PET-OMAD-S (machine-learned potential) gives alpha-Mg2V2O7 (P21/c) (-2% uniaxial strain along [010]) a lowest optical phonon at the zone centre (negative if imaginary) of 109.9 cm⁻¹.
MACE-MPA-0 (machine-learned potential) gives TiNb₅Ga₂C₂ (Amm2) a lowest optical phonon at the zone centre (negative if imaginary) of 96.81 cm⁻¹.
MACE-MPA-0 (machine-learned potential) gives Rh₄Au₂Ni₅ (P1̄) a lowest optical phonon at the zone centre (negative if imaginary) of 75.12 cm⁻¹.
N12 predicts that HfZrAg (P4/nmm) has a lowest optical phonon at the zone centre (negative if imaginary) of 65.01 cm⁻¹.
r2SCAN+rVV10 predicts that C10H14FeN4O12 (P-1) (at 4 GPa) has a lowest optical phonon at the zone centre (negative if imaginary) of 70.00 cm⁻¹.
PET-OMAD-S (machine-learned potential) predicts that Hf₃Si₄C₂Ge₅ (R3m) has a lowest optical phonon at the zone centre (negative if imaginary) of 11.09 cm⁻¹.
SevenNet-l3i5 (machine-learned potential) predicts that Rb₂Sn₂AsBi (P3m1) has a lowest optical phonon at the zone centre (negative if imaginary) of 21.36 cm⁻¹.
PBEsol gives ordered Sn₀.₅Si₂.₅N₄ (I4̄) (on the lattice of GeSi5N8) a lowest optical phonon at the zone centre (negative if imaginary) of 126.8 cm⁻¹, a mean electronic relative permittivity of 4.954, a long-wavelength refractive index (mean over directions) of 2.226 and a birefringence (extraordinary less ordinary index) of -0.003.
PET-OMat-S (machine-learned potential) gives Sc8Ge4TeSe3 (R-3m) a lowest optical phonon at the zone centre (negative if imaginary) of 85.54 cm⁻¹.
SOGGA gives YHfPt₂ (P4/mmm) a lowest optical phonon at the zone centre (negative if imaginary) of 73.94 cm⁻¹.
PET-MAD-S 1.6 (machine-learned potential) predicts that YHg₂Al₂ (I4/mmm) has a lowest optical phonon at the zone centre (negative if imaginary) of 30.12 cm⁻¹.
PBEsol gives Fe7Si (I4/mmm) a lowest optical phonon at the zone centre (negative if imaginary) of 184.3 cm⁻¹.